| compound | space group | method | computed bandgap [eV] |
|---|---|---|---|
| Eu1 N2 Sr1 Zn1 | I4mm | HSE06 | 0.30 |
| Ba1 Np1 Pd1 Te3 | P2₁/m | HSE06 | 0.00 |